Simulation summary

## θ-TaN(0001), with a full layer of NH in the places of the next N, surface Ta atom (bonded to 6 N; 1.2 Å below the surface's top heavy atom; one of 12 alike)
r²SCAN ΔSCF on r²SCAN+rVV10 geometries results
remark: its lab check passed, but had no case like this; an idealized termination; the slab is probably too thin, so it may be 0.4 eV off
Ta 4f7/2 CLS relative to the substrate component: -1.30 eV
Ta 4f7/2 initial-state shift vs. the substrate line: -1.04 eV
final-state term of ΔE_B(Ta 4f7/2) relative to the substrate peak: -0.26 eV